Relaxed structures from a DFT study of a Se vacancy near the interface of amorphous Al2O3 on monolayer WSe2

They can include metastable forms and reference structures, such as a clean host or a free molecule. Learned potentials proposed many of the starting structures, and made any amorphous part.

A periodic cell (Al128H16O200Se63W32, charge -2), relaxed in HSE06+D3(BJ):
439
Lattice="13.1978 11.4296 0 -13.1978 11.4296 0 0 0 19.3007" pbc="T T T"
Se -2.427 12.11 1.466
Se -5.716 6.419 1.649
Se 4.148 6.39 1.614
Se -7.395 9.276 1.619
Se -4.091 9.342 1.623
Se -0.777 9.287 1.581
Se 2.513 9.266 1.599
Se 5.821 9.27 1.621
Se -9.063 12.128 1.637
Se -5.769 12.14 1.579
Se 0.934 12.129 1.563
Se 4.185 12.14 1.627
Se -7.423 14.986 1.623
Se 2.52 14.993 1.626
Se -5.719 17.812 1.647
Se 4.165 17.824 1.637
Se 2.482 20.689 1.646
Se -4.092 3.58 1.723
Se 2.474 3.554 1.656
Se 0.834 6.413 1.661
Se -2.437 6.459 1.727
Se 9.122 9.264 1.669
Se -12.354 12.125 1.698
Se 7.478 12.145 1.672
Se 10.755 12.144 1.719
Se -4.091 14.98 1.659
Se -0.871 14.956 1.75
Se 5.832 14.991 1.669
Se 0.83 17.811 1.688
Se -0.801 20.701 1.694
Se -0.82 3.602 1.751
Se -2.429 17.831 1.751
W -0.773 11.265 3.131
W 4.155 8.303 3.248
W -4.066 11.378 3.208
W 0.855 2.616 3.348
W 2.504 5.466 3.296
W 5.796 5.453 3.283
W -9.043 8.309 3.27
W -5.739 8.348 3.264
W 7.449 8.296 3.287
W -2.423 8.406 3.279
W 0.857 8.351 3.261
W -10.685 11.167 3.308
W -7.389 11.189 3.27
W 2.523 11.172 3.253
W 5.81 11.176 3.292
W 9.093 11.164 3.337
W -2.608 13.806 3.291
W -9.062 14.036 3.295
W -5.774 14.029 3.27
W 0.901 13.984 3.271
W 4.157 14.041 3.297
W 7.46 14.04 3.348
W -4.103 16.852 3.339
W 2.52 16.873 3.304
W 5.825 16.907 3.308
W 0.855 19.73 3.326
W -2.458 2.623 3.378
W -4.096 5.494 3.352
W -0.796 5.503 3.367
W 12.405 11.171 3.357
W -0.799 16.858 3.37
W -2.446 19.747 3.352
Se 4.16 6.417 4.927
Se 0.877 6.473 4.949
Se -10.663 9.249 4.944
Se 5.775 9.25 4.911
Se -7.398 9.28 4.905
Se 2.523 9.27 4.899
Se -4.073 9.435 4.858
Se -0.804 9.44 4.877
Se -9.021 12.129 4.945
Se 0.809 12.105 4.893
Se 4.144 12.124 4.936
Se -5.699 12.161 4.939
Se -0.871 14.802 4.911
Se -7.406 14.982 4.939
Se 4.167 17.845 4.942
Se -4.11 3.587 5.018
Se -0.787 3.585 5.015
Se 2.517 3.575 4.974
Se -5.743 6.48 4.964
Se -2.449 6.525 4.975
Se 9.066 9.236 4.963
Se -12.316 12.129 4.971
Se 7.434 12.115 4.977
Se 10.729 12.12 4.998
Se -4.121 14.871 4.986
Se 2.499 14.963 4.955
Se 5.789 15.001 4.969
Se -5.763 17.823 4.953
Se -2.456 17.816 5
Se 0.878 17.804 4.976
Se -0.783 20.687 4.995
H 1.386 7.398 7.036
H 1.715 11.034 7.03
H 1.375 18.747 7.044
H -11.46 11.003 7.055
H -3.649 6.201 7.397
H -3.655 17.629 7.402
H 7.465 8.545 7.731
H -5.732 8.562 7.695
O -0.864 12.031 7.694
O 12.381 12.027 7.705
O -6.222 9.386 7.823
O 6.98 9.376 7.825
O -3.474 10.299 7.797
O 9.724 10.282 7.779
O -11.699 10.503 7.84
O 1.491 10.526 7.817
O 1.406 2.272 7.938
O 1.4 13.689 7.933
O -3.738 5.426 7.952
O 1.323 7.583 7.987
Al 10.652 11.84 8.017
O -3.746 16.856 7.958
O 1.319 18.994 7.983
O 4.22 7.499 8.11
Al -2.556 11.844 8.127
O 4.222 18.929 8.113
O -6.331 6.109 8.157
O 6.866 6.12 8.163
O -4.077 12.584 8.244
O 9.129 12.572 8.233
O 6.644 11.911 8.348
O -6.134 14.823 8.334
O 7.077 14.816 8.327
O -1.537 3.237 8.374
O -1.164 6.007 8.372
O -1.054 8.972 8.363
Al -5.15 10.907 8.382
Al 8.053 10.903 8.379
O -6.555 11.921 8.359
O -8.909 13.362 8.405
O 4.292 13.362 8.396
O -1.544 14.669 8.403
O -1.175 17.444 8.377
O -1.051 20.407 8.382
Al -0.216 2.185 8.468
O 4.386 4.728 8.532
Al -7.872 8.927 8.485
Al 5.322 8.928 8.479
Al -0.225 13.614 8.454
O 4.392 16.154 8.527
O -8.95 10.304 8.619
O 4.244 10.305 8.601
Al -0.18 10.565 8.575
Al -0.175 21.996 8.605
Al -0.325 7.392 8.737
Al -7.826 14.726 8.7
Al 5.381 14.722 8.691
Al -0.328 18.823 8.743
Al -2.277 4.741 8.842
Al -5.253 4.951 8.822
Al -2.285 16.175 8.848
Al -5.26 16.384 8.827
Al 5.357 6.299 8.892
Al 5.361 17.726 8.89
Al 2.729 7.322 9.035
Al -8.132 11.849 8.993
Al 5.066 11.847 8.982
Al 2.728 18.747 9.033
Al -2.616 9.448 9.063
Al 10.58 9.467 9.075
Al -10.58 13.445 9.079
Al 2.617 13.443 9.068
Al -4.958 13.762 9.116
Al 8.26 13.757 9.108
Al 2.46 10.285 9.348
Al -10.731 10.279 9.368
O -3.885 3.7 9.547
O -3.902 15.132 9.554
O -1.827 11.026 9.671
O 11.37 11.041 9.65
O -7.275 8.005 9.82
O 5.914 8.012 9.82
O 2.319 5.847 9.875
O -3.417 8.211 9.902
O 2.322 17.27 9.873
O -3.418 19.645 9.9
O 0.734 10.091 10.021
O -10.481 11.909 10.014
O 2.717 11.907 10.005
O 0.742 21.524 10.045
O -4.823 10.479 10.118
O 8.385 10.477 10.112
O -0.037 1.733 10.238
Al 3.607 4.604 10.196
O 2.884 8.676 10.192
O -0.038 13.157 10.232
Al 3.611 16.029 10.188
O 2.883 20.094 10.198
O 2.476 3.183 10.435
O 2.481 14.608 10.427
O 0.124 7.419 10.482
O -7.922 14.803 10.526
O 5.288 14.797 10.517
O 0.13 18.848 10.486
O 4.917 5.904 10.646
O 4.92 17.328 10.642
O -5.6 5.008 10.668
O -2.56 5.496 10.668
O -8.096 12.045 10.737
O 5.103 12.046 10.726
O -5.457 13.162 10.665
O 7.749 13.159 10.653
O -5.609 16.445 10.673
O -2.566 16.926 10.669
Al 1.008 5.963 11.125
Al -4.659 8.954 11.125
Al 8.538 8.952 11.123
Al 11.958 12.14 11.146
Al 1.013 17.391 11.123
Al -3.968 4.426 11.244
Al -1.232 12.142 11.156
Al -3.977 15.856 11.249
O 0.055 4.444 11.264
Al -2.503 7.244 11.298
O 0.058 15.874 11.262
Al -2.508 18.673 11.293
Al -0.011 9.206 11.374
Al 8.568 11.701 11.448
Al -0.012 20.629 11.381
Al 0.905 2.787 11.496
Al -7.447 7.642 11.489
Al 5.746 7.643 11.489
Al -4.635 11.703 11.454
Al 6.153 13.22 11.535
Al 0.907 14.214 11.489
Al 3.522 12.031 11.65
Al -7.049 13.219 11.553
Al -7.183 16.158 11.581
Al 6.019 16.156 11.574
O -1.727 8.84 11.728
Al -9.677 12.025 11.659
O -2.952 12.344 11.657
O 10.246 12.343 11.661
O -1.731 20.27 11.722
O -4.119 7.441 11.981
Al 2.997 8.68 11.979
O -6.294 8.906 12.011
O 6.902 8.907 12.008
O -4.123 18.871 11.979
Al 2.992 20.09 11.988
O -2.761 3.462 12.164
Al -1.476 4.708 12.179
O -0.554 10.822 12.24
O -2.764 14.893 12.164
Al -1.478 16.138 12.172
O -0.564 22.25 12.242
O -9.59 10.342 12.389
O 3.611 10.353 12.387
O 2.005 6.172 12.495
O 1.321 8.854 12.536
O -4.118 10.073 12.49
O 9.079 10.074 12.487
O 7.068 11.838 12.549
O -11.324 12.411 12.539
O 1.873 12.419 12.53
O 2.013 17.614 12.49
O 1.317 20.28 12.544
O -0.641 1.829 12.647
O -6.766 6.34 12.626
O 6.425 6.344 12.631
O -8.821 7.775 12.609
O 4.37 7.782 12.607
O -6.132 11.835 12.561
O -0.642 13.26 12.646
O -6.603 14.696 12.636
O 6.598 14.692 12.628
O -1.536 6.455 12.666
O -1.536 17.887 12.66
O -8.891 13.297 12.792
O 4.306 13.3 12.784
O 4.51 4.747 13.008
O 1.791 14.866 13.047
O 4.516 16.174 13.001
O 1.79 3.429 13.053
O -4.47 5.088 13.118
Al -5.11 6.726 13.148
Al -2.364 9.984 13.078
Al 10.836 9.987 13.074
O -4.475 16.52 13.117
Al -5.115 18.157 13.145
Al -2.605 13.34 13.214
Al 10.598 13.338 13.217
Al 0.323 0.491 13.467
Al 0.327 11.924 13.468
Al -5.829 9.643 13.588
Al 7.37 9.644 13.584
Al 2.631 5.077 13.706
Al 2.631 16.51 13.702
O -0.974 4.269 13.829
Al 4.98 6.453 13.779
O -4.468 13.616 13.755
O 8.733 13.616 13.761
O -0.976 15.702 13.823
Al 4.988 17.875 13.778
Al -10.459 13.372 13.878
Al 2.738 13.376 13.872
Al -8 14.622 13.898
Al 5.196 14.619 13.889
Al -5.251 15.177 13.886
Al 7.94 15.171 13.869
O -2.383 11.495 14.043
O 10.814 11.494 14.046
Al -9.245 10.369 14.117
Al 3.955 10.374 14.115
Al -5.673 12.411 14.144
Al 7.521 12.412 14.133
Al -1.39 7.059 14.293
O -5.304 8.02 14.331
O 7.892 8.023 14.328
Al 1.192 8.959 14.275
Al -1.392 18.485 14.288
Al 1.188 20.387 14.28
Al 0.484 3.523 14.365
O -2.224 8.676 14.381
Al 0.483 14.958 14.362
O -2.222 20.106 14.376
O -7.614 9.954 14.595
O 5.588 9.961 14.59
O 0.509 10.537 14.684
O 0.505 21.965 14.688
O 0.954 1.843 14.844
O 3.559 6.174 14.812
O -10.307 9.09 14.82
O 2.894 9.095 14.818
O -5.264 10.845 14.779
O 7.936 10.851 14.774
O -9.858 11.875 14.847
O 3.342 11.881 14.841
O 0.959 13.277 14.837
O -6.655 15.716 14.838
O 6.547 15.713 14.832
O 3.565 17.6 14.809
O 3.669 3.184 14.93
O 0.216 7.639 14.923
O -7.047 13.22 14.912
O 6.15 13.219 14.905
O 3.67 14.616 14.923
O 0.212 19.066 14.925
O -2.207 2.307 14.969
O 1.421 4.867 15.028
O -2.214 13.74 14.965
O 1.42 16.304 15.022
Al -1.973 4.046 15.324
Al -1.977 15.477 15.316
O -7.362 6.949 15.404
O 5.829 6.959 15.403
O -2.093 5.932 15.475
O -2.099 17.361 15.469
Al -2.538 12.073 15.722
Al 10.658 12.071 15.723
O -3.77 4.158 15.909
O -3.794 15.593 15.877
Al -5.634 7.632 16.059
Al 7.555 7.635 16.055
Al -2.619 8.934 16.126
Al -2.621 20.36 16.119
O -0.384 3.591 16.24
O -0.385 15.025 16.225
Al 4.404 6.427 16.313
Al 4.407 17.853 16.311
Al -7.415 10.143 16.37
Al 5.783 10.148 16.366
O -4.245 12.619 16.356
O 8.965 12.618 16.372
O -3.78 7.693 16.522
O -3.254 10.472 16.535
O 9.942 10.466 16.534
Al 0.219 10.573 16.51
Al -4.946 10.898 16.526
Al 8.252 10.901 16.521
O -0.922 11.949 16.506
O 12.271 11.942 16.517
Al -6.576 16.11 16.534
Al 6.625 16.11 16.528
O -3.786 19.125 16.515
Al 0.217 21.997 16.512
Al -3.559 5.914 16.643
Al -10.149 8.956 16.637
Al 3.05 8.96 16.636
Al -9.966 11.943 16.616
Al 3.232 11.946 16.611
Al -3.569 17.346 16.632
Al 0.314 1.846 16.656
Al 3.631 3.466 16.687
Al 0.908 4.793 16.703
Al -7.098 13.182 16.683
Al 6.101 13.186 16.676
Al 0.323 13.284 16.658
Al 3.631 14.894 16.68
Al 0.905 16.221 16.699
O -5.445 5.975 16.804
Al 0.216 7.799 16.753
O -6.01 9.207 16.796
O 7.188 9.212 16.794
O -5.454 17.41 16.805
Al 0.213 19.223 16.752
O -1.022 9.059 16.869
O -9.111 10.382 16.93
O 4.089 10.386 16.925
O -1.026 20.483 16.873
O 4.849 4.787 16.961
O 1.365 9.172 16.963
O 1.535 11.916 17.047
Al -4.216 14.236 16.978
Al 8.987 14.234 16.998
O 4.851 16.213 16.958
O 1.362 20.597 16.966
O -6.588 11.57 17.061
O 6.613 11.574 17.058
O -11.665 11.914 17.054
O -8.848 13.291 17.132
O 4.352 13.293 17.126
O -6.03 14.525 17.229
O 7.17 14.524 17.227
O 2.034 3.577 17.317
O 3.783 7.615 17.326
O 2.029 14.995 17.299
O 3.782 19.039 17.324
O 0.516 6.282 17.432
O 0.515 17.708 17.432
O -2.868 5.373 18.141
O -2.922 14.226 18.138
O -2.877 16.809 18.129
O -2.939 2.784 18.191
H -1.372 13.722 18.333
O -0.378 2.112 18.399
H -1.371 2.293 18.354
H -2.786 3.735 18.406
O -0.378 13.553 18.384
H -2.772 15.172 18.372
H -2.587 5.99 18.816
H -2.577 17.422 18.799
H -0.002 2.778 18.985
H -0.026 14.198 19.012
